At the DFT-r2SCAN level, Ca2Ir2In in C2/c shows a formation energy from the elements of -0.53 eV per atom.
According to DFT-r2SCAN, Fe2MnAl in P4mm has a mean atoms-in-molecules (AIM) charge on Fe of -0.40 e, a mean atoms-in-molecules (AIM) charge on Mn of -0.11 e and a mean atoms-in-molecules (AIM) charge on Al of 0.91 e.
At the DFT-r2SCAN level, PtCu3Au in C2/c shows a Pt 5d electron count per atom (filled states) of 9.3, a centroid of the occupied Pt 5d PDOS (EF = 0) of -2.98 eV, a Cu 3d electron count per atom (filled states) of 9.8, a centroid of the occupied Cu 3d PDOS (EF = 0) of -2.52 eV, an Au 5d electron count per atom (filled states) of 9.7 and a centroid of the occupied Au 5d PDOS (EF = 0) of -4.89 eV.
According to r2SCAN+U, RbNiPO4 in R-3 has a CBM effective mass of 25.00 mₑ.